| formula | system | method | remark | result |
|---|---|---|---|---|
| fluorine incorporated in place of oxygen in an amorphous In-Ga-O network (In-to-Ga ratio of 1 to 2) | O site originally coordinated by three Ga atoms at 1.87, 1.88 and 2.04 Å | HSE06 | a learned potential made the glass; not checked against measurements; one site in one model | reaction energy of filling the O vacancy (negative if favourable) (from ½F2, charge 0 when empty and +1 when filled, Fermi level at the conduction band minimum) -4.47 eV; reaction energy of filling the O vacancy (negative if favourable) (from ½F2, charge +2 when empty and +1 when filled, Fermi level at the conduction band minimum) -4.19 eV |
| F on O's site in amorphous Ga-Zn oxide (Ga:Zn = 1:5) | at an O site originally bonded to Zn at 1.90 Å, Zn at 1.95 Å, Zn at 1.99 Å, Zn at 2.06 Å | DD-PBE0 | a learned potential made the glass; not checked against measurements; one site in one model | reaction energy of filling the O vacancy (negative if favourable) (from ½F2, charge 0 when empty and +1 when filled, Fermi level at the conduction band minimum) -3.58 eV; reaction energy of filling the O vacancy (negative if favourable) (from ½F2, charge +2 when empty and +1 when filled, Fermi level at the conduction band minimum) -5.12 eV |
| substitutional N at the O site in a-InGaZnO with In:Ga:Zn = 1:3:2 | at an O site with original bond lengths of 1.84 and 1.85 Å (Ga–O) and 1.99 Å (Zn–O) | r2SCAN | a learned potential made the glass; not checked against measurements, and a related check on crystals missed; one site in one model | reaction energy of filling the O vacancy (negative if favourable) (from ½N2, charge 0 when empty and -1 when filled, Fermi level at the conduction band minimum) -0.02 eV; reaction energy of filling the O vacancy (negative if favourable) (from ½N2, charge +2 when empty and -1 when filled, Fermi level at the conduction band minimum) -0.32 eV |
| N on O's site in amorphous In-Zn oxide (In:Zn = 2:1) | at an O site originally bonded to In at 2.07 Å, In at 2.15 Å, In at 2.23 Å, In at 2.52 Å | DD-PBE0 | a learned potential made the glass; not checked against measurements, and a related check on crystals missed; one site in one model | reaction energy of filling the O vacancy (negative if favourable) (from ½N2, charge 0 when empty and -1 when filled, Fermi level at the conduction band minimum) 1.23 eV; reaction energy of filling the O vacancy (negative if favourable) (from ½N2, charge +2 when empty and -1 when filled, Fermi level at the conduction band minimum) 0.38 eV |
| fluorine incorporated in place of oxygen in an amorphous In-Ga-O network (In-to-Ga ratio of 1 to 5) | O site originally coordinated by three Ga atoms at 1.83, 1.95 and 1.95 Å | HISS | a learned potential made the glass; not checked against measurements; one site in one model | reaction energy of filling the O vacancy (negative if favourable) (from ½F2, charge 0 when empty and +1 when filled, Fermi level at the conduction band minimum) -4.89 eV; reaction energy of filling the O vacancy (negative if favourable) (from ½F2, charge +2 when empty and +1 when filled, Fermi level at the conduction band minimum) -5.40 eV |
| N on O's site in amorphous In-Zn oxide (In:Zn = 1:3) | at an O site originally bonded to In at 2.08 Å, In at 2.11 Å, Zn at 2.15 Å, In at 2.35 Å | HSE06 (relaxed in HSE06) | a learned potential made the glass; not checked against measurements, and a related check on crystals missed; one site in one model | reaction energy of filling the O vacancy (negative if favourable) (from ½N2, charge 0 when empty and -1 when filled, Fermi level at the conduction band minimum) 1.43 eV; reaction energy of filling the O vacancy (negative if favourable) (from ½N2, charge +2 when empty and -1 when filled, Fermi level at the conduction band minimum) 1.92 eV |
| substitutional N at the O site in a-InGaZnO with In:Ga:Zn = 4:2:3 | oxygen site, original nearest neighbors: Ga 1.80 Å, Zn 1.89 Å, In 2.14 Å | HSE06 (relaxed in HSE06) | a learned potential made the glass; not checked against measurements, and a related check on crystals missed; one site in one model | reaction energy of filling the O vacancy (negative if favourable) (from ½N2, charge 0 when empty and -1 when filled, Fermi level at the conduction band minimum) 0.36 eV |
| N on O's site in amorphous InGaZnO4 | at an O site originally bonded to Ga at 1.83 Å, Ga at 1.85 Å, Zn at 1.96 Å | HSE06 | a learned potential made the glass; not checked against measurements, and a related check on crystals missed; one site in one model | reaction energy of filling the O vacancy (negative if favourable) (from ½N2, charge 0 when empty and -1 when filled, Fermi level at the conduction band minimum) 0.11 eV; reaction energy of filling the O vacancy (negative if favourable) (from ½N2, charge +2 when empty and -1 when filled, Fermi level at the conduction band minimum) 0.05 eV |
| N on O's site in amorphous In-Ga-Zn oxide (In:Ga:Zn = 2:1:1) | at an O site originally bonded to Zn at 1.98 Å, In at 2.07 Å, In at 2.15 Å, In at 2.28 Å | HSE06 | a learned potential made the glass; not checked against measurements, and a related check on crystals missed; one site in one model | reaction energy of filling the O vacancy (negative if favourable) (from ½N2, charge 0 when empty and -1 when filled, Fermi level at the conduction band minimum) 1.31 eV; reaction energy of filling the O vacancy (negative if favourable) (from ½N2, charge +2 when empty and -1 when filled, Fermi level at the conduction band minimum) 0.97 eV |
| substitutional F at the O site in a-InGaZnO with In:Ga:Zn = 5:1:6 | O site originally coordinated by Ga (1.90 Å), two Zn (1.97 and 2.12 Å) and In (2.11 Å) | HSE06 (relaxed in HSE06) | a learned potential made the glass; not checked against measurements; one site in one model | reaction energy of filling the O vacancy (negative if favourable) (from ½F2, charge 0 when empty and +1 when filled, Fermi level at the conduction band minimum) -4.71 eV |
| N on O's site in amorphous Ga-Zn oxide (Ga:Zn = 1:2) | at an O site originally bonded to Ga at 1.85 Å, Zn at 1.97 Å, Zn at 2.02 Å, Zn at 2.12 Å | r2SCAN | a learned potential made the glass; not checked against measurements, and a related check on crystals missed; one site in one model | reaction energy of filling the O vacancy (negative if favourable) (from ½N2, charge 0 when empty and -1 when filled, Fermi level at the conduction band minimum) 0.39 eV; reaction energy of filling the O vacancy (negative if favourable) (from ½N2, charge +2 when empty and -1 when filled, Fermi level at the conduction band minimum) 0.39 eV |
| substitutional N at the O site in a-InGaZnO with In:Ga:Zn = 10:1:1 | avg. over sites | HSE06 | a learned potential made the glass; not checked against measurements, and a related check on crystals missed; the sites that gave a value needn't be typical | reaction energy of filling the O vacancy (negative if favourable) (from ½N2, charge 0 when empty and -1 when filled, Fermi level at the conduction band minimum) 1.00 eV; reaction energy of filling the O vacancy (negative if favourable) (from ½N2, charge +2 when empty and -1 when filled, Fermi level at the conduction band minimum) 1.31 eV |
| fluorine incorporated in place of oxygen in an amorphous Ga-Zn-O network (Ga-to-Zn ratio of 1 to 1) | on O site, pre-defect bond distances 1.83 Å to Ga and 1.97/2.07/2.31 Å to Zn | HISS | a learned potential made the glass; not checked against measurements; one site in one model | reaction energy of filling the O vacancy (negative if favourable) (from ½F2, charge 0 when empty and +1 when filled, Fermi level at the conduction band minimum) -4.15 eV; reaction energy of filling the O vacancy (negative if favourable) (from ½F2, charge +2 when empty and +1 when filled, Fermi level at the conduction band minimum) -6.78 eV |
| chlorine incorporated in place of oxygen in an amorphous In-Ga-O network (In-to-Ga ratio of 3 to 1) | on O site, pre-defect bond distances 1.97 Å to Ga and 2.12/2.19/2.32 Å to In | HSE06 | a learned potential made the glass; not checked against measurements; one site in one model | reaction energy of filling the O vacancy (negative if favourable) (from ½Cl2, charge +2 when empty and +1 when filled, Fermi level at the conduction band minimum) -0.43 eV |
| Cl on O's site in amorphous In2O3 | at an O site originally bonded to In at 2.10 Å, In at 2.18 Å, In at 2.21 Å, In at 2.22 Å | HISS | a learned potential made the glass; not checked against measurements; one site in one model | reaction energy of filling the O vacancy (negative if favourable) (from ½Cl2, charge +2 when empty and +1 when filled, Fermi level at the conduction band minimum) -1.29 eV |
| F on O's site in amorphous In-Ga oxide (In:Ga = 2:1) | at an O site originally bonded to Ga at 1.92 Å, Ga at 1.94 Å, In at 2.06 Å | r2SCAN | a learned potential made the glass; not checked against measurements; one site in one model; includes a lasting rearrangement of the glass | reaction energy of filling the O vacancy (negative if favourable) (from ½F2, charge 0 when empty and +1 when filled, Fermi level at the conduction band minimum) -4.97 eV; reaction energy of filling the O vacancy (negative if favourable) (from ½F2, charge +2 when empty and +1 when filled, Fermi level at the conduction band minimum) -3.51 eV |